Simulation summary

La5Ge3P (P63/mcm)
functional: r²SCAN+rVV10
net magnetic moment μ: 0.00 μ_B/atom

LiMg2AlS4 (I-4)
functional: r2SCAN
net magnetic moment μ: 0.00 μ_B/atom